Computed values

Compound	Space group	experimental value	Theory	Remark	Result
Fe	Fm-3m	Fe (Im-3m): plasma energy 4.1 eV	DFT (PBEsol)	doubtful	density of electronic states g(E) within roughly 0.2 eV on either side of the Fermi level 1.629 states/eV per atom; avg. Fermi velocity v_F 3.750 10⁵ m/s; Drude plasma energy ħω_p averaged over directions 8.527 eV; mean ρ_0 × λ over crystal directions 3.068 10⁻¹⁶ Ω m²
Gd2SeP	R-3m	-	DFT (PBEsol)	doubtful	density of electronic states g(E) within roughly 0.2 eV on either side of the Fermi level 0.520 states/eV per atom